Calculations on Re4S3Se5 [P3m1] (in the W4S3Se5 lattice) with rev-vdW-DF2 yield a mean density of states in a window of roughly ±0.4 eV centred on EF of 0.901 states/eV per atom and a maximum site-projected spin moment of 0.000 Bohr magnetons.
Calculations on Sr3S2Te [P-3m1] with PET-OMAD-S+D3(BJ) (machine-learned potential) yield a Hill-averaged shear modulus GH of 30.92 GPa, a VRH-averaged elastic modulus E of 76.86 GPa, an elastic constant C11 of 88.76 GPa, an elastic constant C12 of 25.29 GPa, an elastic constant C13 of 36.13 GPa and an elastic constant C33 of 76.02 GPa.
Calculations on Cu5Bi [C2/m] with r2SCAN meta-GGA yield a cell volume per atom of 14.3 Å3/atom.
With HSE06 hybrid DFT, we obtain for NbW3 [Immm] (pressurized to 8 GPa) a calculated Eg of 0.00 eV.
With DFT (PBEsol), we obtain for CaYPd2 [P4/mmm] a calculated Eg of 0.00 eV.
Calculations on CrNiO3 [R-3] with r2SCAN meta-GGA yield a heat of formation of -1.76 eV/atom.
With DFT (PBEsol), we obtain for Mg3Zn4Te7 [R3m] a Debye temperature (elastic) of 198.9 K.
With DFT (PBEsol), we obtain for SbB3P2As2 [P3m1] (on the lattice of AlB3P2As2) a mean density of states in a window of roughly ±0.2 eV centred on EF of 0.340 states/eV per atom.
With DFT (PBEsol), we obtain for VZnGa2 [P4/mmm] a longitudinal sound velocity vl (polycrystalline) of 5.109 km s⁻¹, a transverse acoustic velocity vT in polycrystalline form of 2.711 km s⁻¹ and a Debye temperature (elastic) of 375.4 K.
Calculations on CaCu2SiSe4 [I-42m] with r2SCAN+D3(BJ)-ATM yield an electron effective mass m* of 0.18 m_0.
With r2SCAN meta-GGA, we obtain for MgZnTe2 [P-4m2] (+1.5% (100) biaxial strain) a cell volume per atom of 31.7 Å3/atom.
Calculations on MgInAlO4 [R3m] with TASK yield a hole conductivity effective mass (directional harmonic mean) of 2.653 m_0.
With DFT (PBEsol), we obtain for Si3GeC6 [Cm] (under biaxial strain of +1.5% in the (100) plane, other dimensions fixed) a strain energy of 7.179 meV atom⁻¹ and an average in-plane stress (tensile positive) of 7.392 GPa.
Calculations on Ag4Hg [Immm] with BEEF-vdW (remark: without LO-TO splitting) yield a top zone-centre optical mode of 132 cm⁻¹.
With DFT (PBEsol), we obtain for AuGeAs [P3m1] a cell volume per atom of 18.7 Å3/atom.
With rVV10, we obtain for Ge3Sb2Se2Te4 [R3m] a lowest zone-centre optic mode frequency (negative when imaginary) of 25.66 cm⁻¹.